First-principles data

Calculations on a lone tantalum (Ta) atom on free-standing monolayer h-BN with a six-atom vacancy cluster forming one ring (at its adsorption site) with r²SCAN+rVV10 yield a Ta Bader charge of 1.31 e, a Hirshfeld spin moment of Ta of 2.12 μ_B, a total spin moment of the cell of 3 μ_B, a shortest tantalum–nitrogen distance of 2.04 angstrom and a shortest tantalum–boron distance of 2.31 angstrom.
With r²SCAN on r²SCAN+rVV10 geometries, we obtain for a Ta atom (bonded to 5 N) of gaseous pentakis(dimethylamido)tantalum (Ta(NMe2)5) (in the isolated-molecule limit) a ground-state partial charge on Ta from Bader analysis of 2.55 e and a final-state Bader charge of Ta, including the core-hole charge of 2.25 e.